r²SCAN linear response, Monte Carlo gives Fe2BaO4 (Ama2) (transition: Néel) an antiferromagnetic ordering temperature T_N from linear-response exchange parameters of 1020 K. In the lab, Fe2BaO4 (orthorhombic, Cmc21) shows a Néel temperature of 880 K.